First-principles data

gaseous W(CO)5(NCMe), name: (acetonitrile)pentacarbonyltungsten / ωB97M-V//ωB97X-D3(BJ) / carbon 2p content of the orbital containing the added electron in the fragmented negative ion: 45 % / tungsten 5d content of the orbital containing the added electron in the fragmented negative ion: 20 % / oxygen 2p content of the orbital containing the added electron in the fragmented negative ion: 19 % / tungsten 6s content of the orbital containing the added electron in the fragmented negative ion: 5 % / fraction of the fragmented anion's excess-electron orbital lying outside the occupied free-atom shells: 7 % / square root of the mean-square radius of the fragmented anion's excess-electron orbital: 2.2 angstrom
isolated neutral Ca–Ge atom pair, lowest state found, referenced to the free atoms / scalar-relativistic ωB97M-V (remark: not checked against measurements) / interatomic potential energy U(r) at r = 0.2 Å: 11712.6 eV / interatomic potential energy U(r) at r = 0.25 Å: 7138.6 eV / interatomic potential energy U(r) at r = 0.3 Å: 4619.1 eV / interatomic potential energy U(r) at r = 0.35 Å: 3160.1 eV / interatomic potential energy U(r) at r = 0.4 Å: 2265.0 eV / interatomic potential energy U(r) at r = 0.45 Å: 1650.1 eV
PtAl₂ (platinum dialuminide) (Fm3̄m), H interstitial, at 1 bar H₂, assuming no compound formation / PBEsol on rescaled r2SCAN geometries (remark: not checked against measurements) / log10 of the hydrogen solubility (atoms per host atom) at 100 °C: -9.0 / log10 of the hydrogen solubility (atoms per host atom) at 400 °C: -6.2 / log10 of the hydrogen solubility (atoms per host atom) at 800 °C: -4.8
bare tetragonal SrTiO3(001), SrO-ended, etch step *OH + *OH → *O + H2O(g) (H2O forming from OH and a neighbouring OH; once the site has reacted with 2 HF), 1.21 nm² cell / transition-state theory on RPBE//r2SCAN+rVV10 (remark: not checked against measurements; the initial surface may have a lower form; the products lie above the transition state) / log10 of the rate constant of the barrier-crossing step at 25 °C, with k in s⁻¹: 0.8 / log10 of the rate constant of the barrier-crossing step at 250 °C, with k in s⁻¹: 6.6 / log10 of the rate constant of the barrier-crossing step at 600 °C, with k in s⁻¹: 9.8
amorphous In-Ga-Zn oxide (In:Ga:Zn = 4:1:1), Zn atom (neighbours O at 1.91, 2.02, 2.16 and 2.16 Å; H at 1.73 Å; nearest metal In at 2.98 Å; 1.73 Å from the defect) at an O vacancy holding one H (charge -1; as H on metal; the missing O was bonded to 2 In, 1 Ga and 1 Zn; nearest metals Zn at 1.8 Å, In at 1.8 Å, Zn at 2.5 Å, In at 2.7 Å and In at 3.5 Å) / LAK on r2SCAN geometries (remark: such values missed their lab check; a learned potential made the glass; it may ionize in a larger cell; metals trap two of the electrons, and in HSE06 such forms are almost never as stable as charge +1; the sign means little, as η is near 1) / C_Q(⁶⁷Zn): 19.6 MHz / η_Q: 0.88
a-In–Ga–Zn–O with cation ratio In:Ga:Zn = 5:1:3, O atom (bonded to 2 In and 2 Zn; 3.21 Å from the defect) at an O vacancy (charge +2; the missing O was bonded to 3 In; nearest metals In at 2.1 Å, In at 2.4 Å, In at 2.5 Å, Ga at 3.1 Å and Zn at 3.5 Å) / LAK on r2SCAN geometries (remark: such values missed their lab check; a learned potential made the glass) / C_Q(¹⁷O): -2.27 MHz
isolated neutral Li–Be atom pair, state: lowest found, ratio: interaction energy / unscreened nuclear repulsion energy / scalar-relativistic r2SCAN (remark: not checked against measurements) / screening function at an interatomic distance of 2 Å: -0.000270 / screening function at an interatomic distance of 2.2 Å: -0.00531
amorphous InGaZnO4, O atom (bonded to 1 In, 2 Ga and 2 Zn; 3.98 Å from the defect) at interstitial H (charge +1; as a hydroxyl; nearest metals Ga at 2.3 Å, Zn at 2.6 Å, In at 2.8 Å, In at 2.9 Å and In at 3.0 Å) / HSE06 on r2SCAN geometries (remark: such values missed their lab check; a learned potential made the glass; includes a lasting rearrangement of the glass) / C_Q(¹⁷O): 2.02 MHz
Ta (Im-3m), step along [1-10] on the (110) surface, unreconstructed, one layer high, from the vicinal (3 3 -2) surface with terraces 4.9 Å wide / r2SCAN+rVV10 on rescaled PBEsol geometries (remark: this method missed its lab check) / energy to form one repeat length of step edge: 964 meV / formation energy per unit length of step edge: 206.3 meV/Å
a shorted capacitor of polar (Pca21) Hf0.5Zr0.5O2 (001) between W(110) electrodes, 8 cation planes thick, ordered alloy, bcc W strained to fit the film, abrupt single-domain model, polarization counted from cubic fluorite, with Y in place of all the outermost cations and 1/2 O removed for each outermost cation at its top interface / LDA on r2SCAN+rVV10 geometries (remark: not checked against measurements) / Φ_Bn(P↑) − Φ_Bn(P↓), averaged over both interfaces: -0.95 eV / excess energy of the P↑ state over the P↓ state: -0.37 J/m^2
otherwise H-covered Si(001)-2×1, reaction GeH2* → Ge* + H2(g) (elimination from an adsorbed fragment; the group's H leaves with one of its own H atoms) bridging the two atoms of one dimer (Si and Si), 2.36 nm² cell / rev-vdW-DF2//r2SCAN+rVV10 (remark: not checked against measurements) / energy of reaction to the separated products: 0.66 eV
gaseous TiCl3(NMe2), name: trichloro(dimethylamido)titanium / ωB97M-V without VV10//ωB97X-D3(BJ) / molecular dipole moment: 4.11 D
amorphous In-Ga-O with In:Ga = 1:1, In atom (bonded to 5 O; 3.98 Å from the defect) at interstitial H (charge +1; as a hydroxyl; nearest metals Ga at 2.4 Å, In at 2.6 Å, In at 2.6 Å, In at 2.9 Å and In at 3.2 Å) / r2SCAN meta-GGA (remark: not checked against measurements; a learned potential made the glass; without the cell's charged background, about 0.2 eV higher per unit of positive charge; with the core hole its sign may differ) / In 1s binding energy shift in the initial-state approximation, relative to the In mean in the pristine film: -0.07 eV / initial-state indium 1s core-electron binding energy minus that of the same atom without the defect: 0.01 eV
OH⁻-induced silicon–oxygen bond cleavage in SiF₃–OB(OH)₃⁻ (a molecular model of borosilicate glass) in aqueous medium, 3 extra explicit H2O, [etchant] = 1 M, associative pathway / r2SCAN-D4/SMD//B3LYP-D4 (remark: this method missed its lab check; continuum solvation is poor at so high a charge) / Int3 adduct free energy vs. free reactants (25 °C): -19.8 kJ/mol / free energy of the Si–O bond-breaking transition state TS4 relative to the isolated reactants at 25 °C: -7.3 kJ/mol / relative Gibbs energy of the post-reaction complex (25 °C, separated reactants as zero): -47.2 kJ/mol
bare Ru(0001), reaction Hf(NEtMe)4 → C12H31HfN4* + H* (by C-H scission; Hf(NEtMe)4 = tetrakis(ethylmethylamido)hafnium) at a full inhibitor layer of trimethoxy(propyl)silane (bound by Si(nPr)(OMe)3 → SiC6H15O3* + ½ H2; 1.9 per nm²), less one molecule per cell,, 1.57 nm² cell, gas at 10 Pa / transition-state theory on optB88-vdW//r2SCAN+rVV10 (remark: not checked against measurements; assumes that the H is carried off; with estimated vibrations) / common logarithm of the net per-site reaction rate in s⁻¹ at 150 °C, competition from other reactions ignored: 0.0 / common logarithm of the net per-site reaction rate in s⁻¹ at 250 °C, competition from other reactions ignored: 1.2 / common logarithm of the net per-site reaction rate in s⁻¹ at 350 °C, competition from other reactions ignored: -0.1
gas-phase reaction ZnH(NiPr2) → ZnH2 + iPrN=CMe2 / PBE0-D3(BJ) / magnitude of the imaginary frequency at the transition state: 737 cm^-1 / TS C-H bond distance (cleaving bond): 1.638 angstrom / TS Zn-N bond distance (cleaving bond): 2.040 angstrom / length of the incipient Zn-H bond at the first-order saddle point: 1.695 angstrom
alpha-stannous oxide (P4/nmm), C interstitial / r2SCAN+rVV10 (remark: this charge state isn't settled) / d_NN(C–O) at q = +2: 1.29 angstrom
pristine molybdenum (110) substrate, C atom (bonded to H, N and C, and to Mo of the surface; one of 2 alike) of intact adsorbed 1,3-dimethylimidazol-2-ylidene, surface coverage 0.89 nm⁻² / PBEsol ΔSCF on r2SCAN+rVV10 geometries (remark: its lab check passed, but had no case like this) / E_B(C 1s) (E_F = 0, calibrated to one experimental line): 285.29 eV
2×1-reconstructed Ge(001) with a single atomic layer of Si at the surface, otherwise H-saturated, reaction Cl* + H* → HCl(g) (recombinative desorption; both atoms leave one Si atom) with both atoms from the first of two neighbouring top atoms that aren't dimerised (SiH-Cl and SiH-H), A = 2.56 nm² per surface cell / transition-state theory on RPBE//r2SCAN+rVV10 (remark: r2SCAN+rVV10 missed its lab check on barriers) / log10 of k in 1/s for the activated step at a temperature of 300 °C: -6.4 / log10 of k in 1/s for the activated step at a temperature of 400 °C: -3.4 / log10 of k in 1/s for the activated step at a temperature of 500 °C: -1.1
wurtzite-type AlN with boron substituted on 8.33% of the cation sites, (0001) film biaxially strained by -3%, one Al₄₄B₄N₄₈ SQS, P reversal in 48 f.u., lowest path found, path unconstrained / r2SCAN+rVV10 (remark: not checked against measurements) / energy barrier for polarization reversal: 94.7 meV per formula unit
gaseous In(OAc)2, name: bis(acetato)indium / PBE0-D3(BJ)//ωB97X-D3(BJ) (remark: not checked against measurements) / IE_v: 8.09 eV / first adiabatic ionization energy: 6.90 eV / EA_v: 1.71 eV / electron affinity (adiabatic): 2.54 eV / vertical electron detachment energy of the anion: 3.24 eV
AlCl3 adsorbed on Al/Rh-terminated RhAl(110) / r2SCAN+rVV10//rev-vdW-DF2 (remark: the same calculation in rev-vdW-DF2 missed its lab check on binding energies) / free energy of adsorption with harmonic vibrational contributions at 200 °C and 10 Pa: -0.90 eV / free energy of adsorption with harmonic vibrational contributions at 300 °C and 10 Pa: -0.65 eV / free energy of adsorption with harmonic vibrational contributions at 400 °C and 10 Pa: -0.41 eV
clean (110) surface of tungsten, reaction Hf(NMe2)4 → C8H23HfN4* + H* (by C-H scission; Hf(NMe2)4 = tetrakis(dimethylamido)hafnium) at a full inhibitor layer of trimethylamine (bound by NMe3 → C3H8N* + ½ H2; 3.4 per nm²), less one molecule per cell,, lateral cell area 1.48 nm², under 10 Pa of gas / transition-state theory on optB88-vdW//r2SCAN+rVV10 (remark: not checked against measurements; with estimated vibrations) / Arrhenius activation energy at 250 °C, relative to the adsorbed state: 1.02 eV / log10 k_fwd (k_fwd in s⁻¹, adsorbed reactant) at 250 °C: -1.4 / log10 of the backward rate constant (s⁻¹) at 250 °C: -0.5 / log10 γ (γ = reaction probability per collision) at 250 °C: -11.8
the aqueous equilibrium [Cr(NH3)(H2O)5]³⁺ + NH3 ⇌ [Cr(NH3)2(H2O)4]³⁺ + H2O / PBE0-D3(BJ)/SMD//B3LYP-D4 with no outer waters (remark: the same calculation in ωB97M-V/SMD missed its lab check; the method's mean absolute error on like measurements is 8.8 log units) / base-10 logarithm of the binding constant K at 25 °C: 8.0